DFT results

- BaSrZn2F8 in No. 82: r²SCAN single-crystal elastic constant C16 11.0 GPa